Calculated properties

According to DFT (LDA), alpha-tungstia in P4/nmm, No. 129 ((001) in-plane biaxial strain of -3%, no out-of-plane cell relaxation) has an energy relative to the unstrained cell of 47.26 meV/atom and a mean in-plane stress, positive in tension of -18.06 GPa.

At the SevenNet-0 (machine-learned potential) level, Mn3Co2Al3 in P-6m2 shows a volume of 13.4 Å³ per atom.

According to DFT-PBE, monoclinic ordered GaP0.5As0.25Sb0.25 in Cm, No. 8 has a density of 4.703 g/cm³, a mean distance to the nearest neighbour of 2.435 Å, a lattice constant a of 13.48 Å, a lattice constant b of 4.062 Å, a lattice constant c of 7.037 Å and a β of the conventional cell of 100.0 °.

According to PET-MAD-S 1.6 (machine-learned potential), InAlAsSb in Pmm2 (+2.4% biaxial strain in the (001) plane) has an energy relative to the unstrained cell of 7.373 meV/atom and a mean in-plane stress, positive in tension of 1.693 GPa.